DFT results

low-density amorphous structure of InGaZnO4 at 4.75 grams per cubic centimetre, Ga atom (bonded to 4 O; 2.46 Å from the defect) at two interstitial H from a split H2 (charge 0; as one H on metal and a hydroxyl; the metals nearest to either H are Zn at 1.6 Å, Ga at 2.5 Å, Zn at 2.5 Å, Ga at 3.2 Å and In at 3.7 Å) by LAK on r²SCAN geometries (remark: such values missed their lab check; a learned potential made the glass) => C_Q(⁷¹Ga) 19.7 MHz
non-crystalline Ga-Zn oxide of metal composition Ga:Zn = 5:1, Ga atom (bonded to 4 O; 3.98 Å from the defect) at an O vacancy (charge 0; the missing O was bonded to 3 Ga; nearest metals Ga at 1.2 Å, Ga at 1.7 Å, Ga at 2.6 Å, Ga at 3.1 Å and Ga at 3.1 Å) by HSE06 on r²SCAN geometries (remark: such values missed their lab check; a learned potential made the glass; includes a lasting rearrangement of the glass) => C_Q(⁷¹Ga) 8.6 MHz
a-In–Ga–Zn–O with cation ratio In:Ga:Zn = 3:1:2, Ga atom (bonded to 4 O; to 5 O without the defect; 2.00 Å from the defect) at an O vacancy (charge +2; the missing O was bonded to 1 In, 1 Ga and 1 Zn; nearest metals Zn at 1.8 Å, Ga at 2.0 Å, In at 2.6 Å, In at 3.3 Å and In at 3.4 Å) by HSE06 on r²SCAN geometries (remark: such values missed their lab check; a learned potential made the glass; the structure isn't a minimum in HSE06) => C_Q(⁷¹Ga) 20.7 MHz
non-crystalline In-Ga oxide of metal composition In:Ga = 2:1, Ga atom (bonded to 5 O; 3.97 Å from the defect) at interstitial H (charge +1; as a hydroxyl; nearest metals In at 2.3 Å, In at 2.5 Å, In at 2.8 Å, In at 2.8 Å and In at 2.8 Å) by HSE06 on r²SCAN geometries (remark: such values missed their lab check; a learned potential made the glass) => C_Q(⁷¹Ga) -16.4 MHz
a-In–Ga–Zn–O with cation ratio In:Ga:Zn = 1:3:2, Ga atom (bonded to 4 O at 1.83 to 1.90 Å), melt-quench model no. 6, without defects by r²SCAN with semicore states (remark: such values missed their lab check; a learned potential made the glass) => C_Q(⁷¹Ga) 13.4 MHz
amorphous In-Ga oxide (In:Ga = 1:2), Ga atom (bonded to 4 O; 3.06 Å from the defect) at an O vacancy holding two H (charge 0; as two H on metals; the missing O was bonded to 1 In and 2 Ga; nearest metals Ga at 2.0 Å, Ga at 2.2 Å, In at 2.3 Å, Ga at 2.8 Å and Ga at 3.5 Å) by HSE06 on r²SCAN geometries (remark: such values missed their lab check; a learned potential made the glass) => C_Q(⁷¹Ga) 21.0 MHz
a-In–Ga–Zn–O with cation ratio In:Ga:Zn = 3:2:1, Ga atom (bonded to 4 O at 1.81 to 1.86 Å), melt-quench model no. 3, without defects by r²SCAN with semicore states (remark: such values missed their lab check; a learned potential made the glass) => C_Q(⁷¹Ga) -13.6 MHz
a-In–Ga–Zn–O with cation ratio In:Ga:Zn = 2:3:1, Ga atom (neighbours O at 1.84, 1.84 and 1.86 Å; H at 1.67 Å; nearest metal Ga at 3.01 Å; 1.67 Å from the defect) at interstitial H (charge -1; as H on metal; nearest metals Ga at 1.7 Å, Zn at 1.7 Å, Ga at 2.5 Å, In at 3.5 Å and In at 3.6 Å) by LAK on r²SCAN geometries (remark: such values missed their lab check; a learned potential made the glass; usually not the lowest form at this charge; includes a lasting rearrangement of the glass) => C_Q(⁷¹Ga) -21.2 MHz, asymmetry ηQ of the quadrupole coupling tensor 0.72